Computed values

SrAuSi3 (I4mm) / r²SCAN / atomic volume 19 Å³/atom